First-principles data

HSE predicts that a V_O filled by two H in amorphous In-Ga-Zn-O, In:Ga:Zn = 2:3:1 (8 sites able to capture electrons sampled, E_F − E_CBM = 0) (remark: a learned potential made the glass; not checked against measurements) has a sites stable in the +2 charge state, as a share of all sites of 100 %.
r²SCAN predicts that oxygen vacancy in 4:2:3 amorphous In-Ga-Zn oxide (In:Ga:Zn cation ratio) (23 sites able to capture electrons sampled, E_F − E_CBM = 0) (remark: a learned potential made the glass; not checked against measurements) has a sites stable in the +2 charge state, as a share of all sites of 91 % and a sites stable in the 0 charge state, as a share of all sites of 9 %.
HISS gives an O vacancy in amorphous In-Ga oxide (In:Ga = 3:1) (28 sampled sites that can trap electrons, Fermi level at the conduction band minimum) (remark: a learned potential made the glass; not checked against measurements) a sites stable in the +2 charge state, as a share of all sites of 68 % and a sites stable in the 0 charge state, as a share of all sites of 32 %.
HISS predicts that a doubly H-occupied O vacancy in amorphous indium zinc oxide (In/Zn = 5/1) (7 sites able to capture electrons sampled, E_F − E_CBM = 0) (remark: a learned potential made the glass; not checked against measurements) has a sites stable in the +2 charge state, as a share of all sites of 100 %.
r²SCAN predicts that two H on one O site, (2H)_O, in amorphous InGaZnO₄ with a low density of 5.53 g/cm³ (8 sites able to capture electrons sampled, E_F − E_CBM = 0) (remark: a learned potential made the glass; not checked against measurements) has a sites stable in the +2 charge state, as a share of all sites of 100 %.
HSE06 (relaxed in HSE06) gives the V_O-2H complex in a-In₂O₃ (6 sites able to capture electrons sampled, E_F − E_CBM = 0) (remark: a learned potential made the glass; not checked against measurements) a sites stable in the +2 charge state, as a share of all sites of 100 %.
HSE predicts that V_O in a-In-Zn-O (In:Zn = 1:3) (27 sites able to capture electrons sampled, E_F − E_CBM = 0) (remark: a learned potential made the glass; not checked against measurements) has a sites stable in the +2 charge state, as a share of all sites of 81 % and a sites stable in the 0 charge state, as a share of all sites of 19 %.
r²SCAN predicts that a V_O filled by two H in amorphous In-Ga-Zn-O, In:Ga:Zn = 2:1:3 (7 sites able to capture electrons sampled, E_F − E_CBM = 0) (remark: a learned potential made the glass; not checked against measurements) has a sites stable in the +2 charge state, as a share of all sites of 100 %.
r²SCAN predicts that a V_O filled by two H in amorphous In-Ga-Zn-O, In:Ga:Zn = 1:2:1 (8 sites able to capture electrons sampled, E_F − E_CBM = 0) (remark: a learned potential made the glass; not checked against measurements) has a sites stable in the +2 charge state, as a share of all sites of 100 %.
HSE06 (relaxed in HSE06) gives an O vacancy in amorphous In-Ga-Zn oxide (In:Ga:Zn = 5:1:6) (26 sampled sites that can trap electrons, Fermi level at the conduction band minimum) (remark: a learned potential made the glass; not checked against measurements) a sites stable in the +2 charge state, as a share of all sites of 69 % and a sites stable in the 0 charge state, as a share of all sites of 31 %.
HSE gives a doubly H-occupied O vacancy in amorphous indium zinc oxide (In/Zn = 1/2) (7 sites able to capture electrons sampled, E_F − E_CBM = 0) (remark: a learned potential made the glass; not checked against measurements) a sites stable in the +2 charge state, as a share of all sites of 100 %.
r²SCAN gives oxygen vacancy in 10:1:1 amorphous In-Ga-Zn oxide (In:Ga:Zn cation ratio) (25 sites able to capture electrons sampled, E_F − E_CBM = 0) (remark: a learned potential made the glass; not checked against measurements) a sites stable in the +2 charge state, as a share of all sites of 100 %.
DD-PBE0 predicts that V_O in a-In-Zn-O (In:Zn = 2:1) (23 sites able to capture electrons sampled, E_F − E_CBM = 0) (remark: a learned potential made the glass; not checked against measurements) has a sites stable in the +2 charge state, as a share of all sites of 65 % and a sites stable in the 0 charge state, as a share of all sites of 35 %.
DD-PBE0 gives a doubly H-occupied O vacancy in amorphous indium gallium oxide (In/Ga = 2/1) (8 sites able to capture electrons sampled, E_F − E_CBM = 0) (remark: a learned potential made the glass; not checked against measurements) a sites stable in the +2 charge state, as a share of all sites of 100 %.
HSE06 (relaxed in HSE06) predicts that a doubly H-occupied O vacancy in amorphous indium gallium oxide (In/Ga = 1/5) (8 sites able to capture electrons sampled, E_F − E_CBM = 0) (remark: a learned potential made the glass; not checked against measurements) has a sites stable in the +2 charge state, as a share of all sites of 62 % and a sites stable in the 0 charge state, as a share of all sites of 38 %.
HSE gives V_O in a-In-Zn-O (In:Zn = 1:5) (24 sites able to capture electrons sampled, E_F − E_CBM = 0) (remark: a learned potential made the glass; not checked against measurements) a sites stable in the +2 charge state, as a share of all sites of 88 % and a sites stable in the 0 charge state, as a share of all sites of 12 %.